DFT results

Crystal  Symmetry  System  Theory  Remark  Result
AlInHf6  P4/mmm, #123  -  HSEsol  -  DOS near E_F (about ±0.4 eV) 0.660 states/eV per atom
Zn3MgCa2  P63/mmc, #194  neutral vacant calcium site, supercell size: 36 atoms  HSE  -  DOS near E_F (about ±0.4 eV) 0.444 states/eV per atom
Al7Ag2Mg3  R-3m, #166  -  TM  -  DOS near E_F (about ±0.4 eV) 0.346 states/eV per atom
Ta7W5  Cmmm  Fe substituting for W (next to 7 Ta and 7 W), 1 in 10  r²SCAN  -  DOS near E_F (about ±0.4 eV) 0.737 states/eV per atom
Co2MnGe  Fm-3m, #225  titanium substituting for cobalt, substitution level 1/16  GGA-PBEsol  doubtful  DOS near E_F (about ±0.4 eV) 0.517 states/eV per atom; spin polarization near E_F 26.77 %; net magnetic moment of the simulation cell (spin only) 37.23 Bohr magnetons; highest spin moment of any atom 2.983 Bohr magnetons
AlPd4Ti3  Pmma, #51  neutral vacant aluminum site, supercell size: 32 atoms  GGA-PBEsol  -  DOS near E_F (about ±0.4 eV) 0.983 states/eV per atom; spin polarization near E_F 2.66 %; net magnetic moment of the simulation cell (spin only) 1.95 Bohr magnetons; highest spin moment of any atom 0.374 Bohr magnetons
Y2TiInN  P4/mmm  -  r²SCAN  -  DOS near E_F (about ±0.4 eV) 0.405 states/eV per atom; spin polarization near E_F 11.22 %; highest spin moment of any atom 0.957 Bohr magnetons
Au3In3Sn  R-3  -  BEEF-vdW  -  DOS near E_F (about ±0.4 eV) 0.396 states/eV per atom
BiNiLa  P63/mmc, #194  indium substituting for bismuth, substitution level 1/12  mBEEF  -  DOS near E_F (about ±0.4 eV) 0.545 states/eV per atom
Sn3AlZn4Sr2  C222, #21  -  HSE  -  DOS near E_F (about ±0.4 eV) 0.197 states/eV per atom
Al3Hf12Mg  P4/mmm, #123  neutral antisite aluminum on the hafnium sublattice (site 2 of 5), supercell size: 32 atoms  r²SCAN  -  DOS near E_F (about ±0.4 eV) 0.769 states/eV per atom
Cu2NiPt  I-4m2, #119  -  r²SCAN  doubtful: a missing or small moment may come from starting with too little spin, or none  DOS near E_F (about ±0.4 eV) 1.123 states/eV per atom
TlHf2C MAX phase  -  silver substituting for thallium, substitution level 1/8  rMS-RPBEl  -  DOS near E_F (about ±0.4 eV) 0.366 states/eV per atom
InNbTa  I4mm, #107  neutral vacant indium site, supercell size: 27 atoms  HSE  -  DOS near E_F (about ±0.4 eV) 0.587 states/eV per atom
Al2CaSi2  P63/mmc, #194  -  DFT-LDA  -  DOS near E_F (about ±0.4 eV) 0.211 states/eV per atom
NbPt6Sn  P4/mmm  neutral Pt-on-Nb antisite, 32-atom cell  MS-B86bl  -  DOS near E_F (about ±0.4 eV) 0.550 states/eV per atom
MgPt7Ge2Bi2  Fmmm, #69  -  optB88-vdW  -  DOS near E_F (about ±0.4 eV) 0.531 states/eV per atom
CuAuZr  P-6m2, #187  palladium substituting for gold, 16.7% Pd substitution  HSE03  -  DOS near E_F (about ±0.4 eV) 0.609 states/eV per atom
Al2ZnSc3  P4/mmm, #123  gallium substituting for zinc, substitution level 1/4  HSE  -  DOS near E_F (about ±0.4 eV) 0.383 states/eV per atom
tetragonal Pt2Si  -  hafnium substituting for platinum, substitution level 1/16  r²SCAN  -  DOS near E_F (about ±0.4 eV) 0.355 states/eV per atom
VMoPt4Si6  Pm  neutral Si vacancy (site 5 of 6), 24-atom cell  HSE  -  DOS near E_F (about ±0.4 eV) 0.288 states/eV per atom
TaIrCo4  F-43m  neutral Ta vacancy, 24-atom cell  DFT-LDA  -  DOS near E_F (about ±0.4 eV) 1.434 states/eV per atom; spin polarization near E_F -48.07 %; net magnetic moment of the simulation cell (spin only) 24.1 Bohr magnetons; highest spin moment of any atom 1.467 Bohr magnetons
In2Au5Pd  Pbam, #55  zinc substituting for indium, 25% Zn substitution  r²SCAN  -  DOS near E_F (about ±0.4 eV) 0.326 states/eV per atom
Rh9Nb2Sc  P4/mmm, #123  platinum substituting for rhodium (site 4 of 4), 11.1% Pt substitution  r²SCAN  -  DOS near E_F (about ±0.4 eV) 0.683 states/eV per atom
RuW3Ni2Cu2Al8  Fmmm  -  HISS+SOC  -  DOS near E_F (about ±0.4 eV) 0.319 states/eV per atom
SrCa3Rh  R-3m  -  HISS  -  DOS near E_F (about ±0.4 eV) 0.620 states/eV per atom
Zn8Sc3Y  P3m1, #156  neutral vacant zinc site (site 2 of 4), supercell size: 36 atoms  r²SCAN  -  DOS near E_F (about ±0.4 eV) 0.727 states/eV per atom
AuLa2Ge  P21/m, #11  neutral vacant germanium site, supercell size: 32 atoms  r²SCAN  -  DOS near E_F (about ±0.4 eV) 0.931 states/eV per atom
L12-ordered PtFe3  -  silicon substituting for platinum, substitution level 1/8  HSE  -  DOS near E_F (about ±0.4 eV) 0.545 states/eV per atom; spin polarization near E_F -65.13 %; highest spin moment of any atom 3.211 Bohr magnetons
Ga4PSb3  R3m  Sn substituting for Ga (site 1 of 4), 1 in 16  DFT-LDA  -  DOS near E_F (about ±0.4 eV) 0.139 states/eV per atom
Ru7Zr4Si6  Im-3m, #229  -  N12  -  DOS near E_F (about ±0.4 eV) 0.695 states/eV per atom
Y3InO  P63/mmc  neutral O vacancy, 30-atom cell  DFT-LDA  -  DOS near E_F (about ±0.4 eV) 0.896 states/eV per atom